First-principles data

We ran WC+SOC on NaGaS2 (space group P-3m1) and found that its reciprocal of the direction-averaged inverse hole effective mass is 0.564 mₑ.
When NaK₂Rb₂F₅ (space group C2/m, No. 12) is calculated with r2SCAN, the ⟨d⟩ from the Na site to its 6 NNs is 2.483 angstrom.
When KRb₂Cu₃P₂ (space group R3̄m, No. 166) is calculated with r2SCAN+rVV10, the electron band mass is 0.46 mₑ.
We ran GLLB-SC on Al₂O₃ (space group R3m, No. 160) (+3% biaxial strain parallel to (0001), zero out-of-plane strain) and found that its calculated electronic band gap is 6.7 eV. As measured, unstrained Al2O3 (phase not stated) has a band gap of 9.2 eV.
When BaMg₂P₂ (space group Fddd, No. 70) is calculated with HLE17, the calculated smallest valence-to-conduction band gap at the same k-point is 1.805 eV.
When Ag₃NbSeTe₃ (space group R3m, No. 160) (at the lattice parameters of K₃NbSeTe₃) is calculated with HSE06, the calculated smallest valence-to-conduction band gap at the same k-point is 1.669 eV.
We ran PET-MAD-S 1.6 (machine-learned potential) on BaNbB4 (space group Cmmm) and found that its cell volume per atom is 12 Å3/atom.
When V₅Fe (space group P4/mmm, No. 123) (at the lattice parameters of Ta₅Fe) is calculated with MS2 (remark: doubtful), the N(E) within ~0.2 eV of EF is 1.090 states/eV per atom, the spin polarisation near the Fermi level is -12.34 % and the max. atomic spin moment ms is 2.759 Bohr magnetons.
When YScTe (space group P4/nmm, No. 129) is calculated with r2SCAN, the formation enthalpy is -1.0 eV per atom.
We ran PET-OMAD-S (machine-learned potential) on Mg₂Zn₂Se₃Te (space group Cm, No. 8) and found that its formation enthalpy is -0.9 eV per atom.
We ran PET-OMAD-S (machine-learned potential) on AgIn₃As₂Se₂ (space group P4̄m2, No. 115) and found that its elastic stiffness constant C44 is 26.16 GPa, its VRH Poisson's ratio is 0.337, its longitudinal wave velocity of the polycrystalline aggregate is 3.703 km/s, its transverse wave speed cT in a polycrystalline solid is 1.837 km/s and its elastic-constant Debye temperature TD is 202.6 K.
When TaV₅W₂ (space group I4/mmm, No. 139) is calculated with PBEsol, the electrical resistivity at 300 K is 15 μΩ-cm.
We ran r2SCAN+rVV10 on Ta₂O₅ (space group Pmmn, No. 59) ((100) biaxial strain, ε = -1.6%) and found that its energy relative to the unstrained structure is 9.506 meV/atom and its average of the two in-plane principal stresses (tension taken as positive) is -7.497 GPa.
We ran HSE06 on LuRuIn5 (space group P4/mmm) and found that its N(E) within ~0.2 eV of EF is 0.306 states/eV per atom, its GH is 42.41 GPa, its Young's modulus (Voigt–Reuss–Hill average) is 108.3 GPa, its elastic stiffness constant C11 is 148.3 GPa, its elastic stiffness constant C12 is 35.85 GPa and its elastic stiffness constant C13 is 58.96 GPa.
When LuY₂Cu (space group P4/mmm, No. 123) is calculated with r2SCAN, the in-plane ρ0 × λ (⊥ c) is 10.32 10⁻¹⁶ Ω m² and the c-axis resistivity scaling figure of merit (ρ0λ) is 26.98 10⁻¹⁶ Ω m².
When Ge₈SSe₃Te₄ (space group R3̄m, No. 166) is calculated with r2SCAN, the cell volume per atom is 24 Å3/atom.
We ran r2SCAN on Y₂Pt₂Ag (space group Immm, No. 71) and found that its electrical resistivity at 300 K is 28 μΩ-cm.
We ran r2SCAN on Sc₂Se₃ (space group Pnma, No. 62) ((001) biaxial strain, ε = +3%) (remark: without LO-TO splitting) and found that its maximum zone-center phonon frequency (no LO-TO splitting) is 271 cm^-1.
When Hf2NbNi6Ga3 (space group Immm) is calculated with LDA (remark: doubtful: it includes the strain energy of another functional's geometry), the formation enthalpy is -0.5 eV per atom.
When TiIr₇ (space group Fm3̄m, No. 225) (+2% biaxial strain parallel to (001), zero out-of-plane strain) is calculated with GFN1-xTB (tight binding), the lowest q = 0 optical phonon frequency ν_opt (minus sign if imaginary) is 72.23 cm^-1.
We ran B3PW91 on SrInSiH (space group P3m1, No. 156) and found that its calculated electronic band gap is 1.4 eV.
We ran PET-OMAD-S (machine-learned potential) on half-Heusler LiCdAs (space group F4̄3m, No. 216) and found that its bulk modulus is 48 GPa.
When CsK₂BiF₆ (space group R3, No. 146) is calculated with rMS-RPBEl, the cell volume per atom is 24 Å3/atom.
We ran HSE06 on Rb₃YI₆ (space group R3̄, No. 148) and found that its elastic stiffness constant C33 is 10.87 GPa, its elastic stiffness constant C44 is 3.73 GPa, its VRH Poisson's ratio is 0.333, its longitudinal wave velocity of the polycrystalline aggregate is 1.952 km/s, its transverse wave speed cT in a polycrystalline solid is 0.977 km/s and its elastic-constant Debye temperature TD is 87.16 K.